1. cubic In2Y6N in Fm-3m, No. 225, (111) face, film thickness 16.6 Å: DFT (PBEsol) work function φ 3.59 eV
2. hexagonal Al3CuY3Si2 in P-62m, No. 189: r2SCAN+SOC volume per atom 19.2 Å³/atom
3. CdI2-type ZrTe2, Pd_Zr defect, 1/9 substitution: rev-vdW-DF2 ΔE_sub 2.90 eV
4. W2S3Te in P3m1, As substituting for S (site 2 of 6), 1 in 18: SCAN calculated HOMO-LUMO gap 0.000 eV
5. tetragonal Li2O in P4_2/mnm, No. 136, (001) face, film thickness 13.8 Å: HISS calculated bandgap energy 5.16 eV; vs lab value: bulk Li2O (Fm-3m): band gap 8.0 eV (single crystal)
6. monoclinic ordered CdS0.2Se0.8 in Cm, No. 8: DFT (r2SCAN) electron band mass 0.10 m_0
7. MgIn2GeO6 in R3, neutral In vacancy (site 2 of 2), 40-atom cell: evGW@r2SCAN calculated largest energy gap near the Fermi level 1.947 eV
8. tetragonal Al3FeSi2 in I4cm, No. 108, Mn_Fe defect, 1/4 substitution: optB88-vdW (remark: doubtful: it includes the strain energy of another functional's geometry) ΔE_sub 0.25 eV
9. monoclinic GeSSe in P2_1/c, No. 14, two-dimensional structure, 2L: DFT-LDA ionization energy 6.18 eV
10. hexagonal Ru6WV in P-6m2, No. 187: DFT (r2SCAN) a-axis length 5.446 Å, lattice parameter c 4.288 Å
11. orthorhombic AgScSe2 in P2_12_12_1, No. 19: DFT (PBEsol) calculated minimum direct band gap 0.561 eV
12. MoTaS2Te2, two-dimensional structure: hybrid DFT (HSE06) (remark: doubtful) work function φ 5.02 eV
13. Sn2In2Mg5, thin (001)-oriented layer, thickness: approx. 12 Å, indexing: ordered cell, substitution: Al for outermost In: HISS work function φ 3.77 eV
14. trilayer nickelate Ni3La4O8, In_Ni defect (site 2 of 2), 1/6 substitution: DFT (PBEsol) D(E) averaged from about 0.4 eV below to about 0.4 eV above E_F 0.209 states/eV per atom, spin polarization around the Fermi energy -23.04 %, M_tot per cell 1.113 μ_B, highest spin moment of any atom 0.713 μ_B
15. rhombohedral Ca2NBr in R-3m, No. 166, (11-20) face, film thickness 5.5 Å: DFT (r2SCAN) average nearest-neighbor distance 2.475 Å, extent of the slab's atomic coordinates along the surface normal 4.328 Å, smallest interatomic separation 2.199 Å
16. monoclinic Sn3Nb2S7Se3 in Cm, No. 8: MACE-MPA-0 (machine-learned potential) (remark: doubtful: it includes the strain energy of another functional's geometry) formation energy -0.55 eV atom⁻¹
17. tetragonal Pt5ZrSb in P4/mmm, No. 123: DFT (r2SCAN) D(E) averaged from about 0.4 eV below to about 0.4 eV above E_F 0.412 states/eV per atom
18. CuBiO2 in C2/m, (010) surface, 5.4 Å film: DFT (PBEsol) surface energy 0.50 J m-2
19. hexagonal WMoS2Te2 in P-6m2, No. 187, Bi_Mo defect, 1/4 substitution: SevenNet-l3i5 (machine-learned potential) (remark: doubtful: it includes the strain energy of another functional's geometry) ΔE_sub 2.96 eV
20. Eu2RuH6 in Fm-3m: DFT (r2SCAN) highest spin moment of any atom 6.548 μ_B
21. SnGe15 in Amm2, neutral Ge vacancy (site 1 of 11), 32-atom cell, Sn-rich: hybrid DFT (HSE06) (remark: doubtful: it includes the strain energy of another functional's geometry) defect formation enthalpy ΔH_f 2.95 eV
22. monoclinic Rh9Sc2La in C2/m, No. 12: N12 D(E) averaged from about 0.4 eV below to about 0.4 eV above E_F 1.043 states/eV per atom
23. orthorhombic ordered Rb0.6Li0.4I in Immm, No. 71, (010) face, film thickness 12.2 Å: HISS ionization energy 6.35 eV
24. monoclinic Zn2HgCdSe4 in Pm, No. 6: Stillinger-Weber (force field) bulk elastic modulus 60 GPa
25. tetragonal CrBaO4 in I4_1/amd, No. 141, (110) face, film thickness 5.6 Å: DFT (r2SCAN) surface energy 0.38 J m-2
26. orthorhombic TaSc8SbS4 in Amm2, No. 38: TPSS D(E) averaged from about 0.4 eV below to about 0.4 eV above E_F 0.750 states/eV per atom
27. cubic Fe13Ge3 in Pm-3m, No. 221: BEEF-vdW D(E) averaged from about 0.4 eV below to about 0.4 eV above E_F 0.883 states/eV per atom, spin polarization around the Fermi energy -17.67 %, highest spin moment of any atom 2.448 μ_B
28. trigonal NiCo8MoTa2 in P3m1, No. 156, neutral Mo_Ta defect (next to 10 Co, 3 Ni and 3 Ta), cell size N_atoms = 36: HSE03 (remark: doubtful: the cells may be in different spin or electronic states, so their differences needn't come from the stated change) D(E) averaged from about 0.4 eV below to about 0.4 eV above E_F 0.554 states/eV per atom, spin polarization around the Fermi energy -17.08 %, M_tot per cell 47.29 μ_B
29. Ga3AlN3As in Pm, neutral Ga vacancy (site 1 of 6), 32-atom cell: DFT (PBEsol) D(E) averaged from about 0.4 eV below to about 0.4 eV above E_F 0.126 states/eV per atom
30. hexagonal ordered Ti5Ge1.5Si1.5 in P-62m, No. 189, Ni_Si defect, 1/6 substitution: DFT (r2SCAN) D(E) averaged from about 0.4 eV below to about 0.4 eV above E_F 0.721 states/eV per atom
31. Sr2SnO4 in Cmce, Cd substituting for Sr, 1 in 8: DFT (PBEsol) ΔE_sub 4.33 eV
32. Ca2PtPd in P4/mmm: OFR2 D(E) averaged from about 0.4 eV below to about 0.4 eV above E_F 0.300 states/eV per atom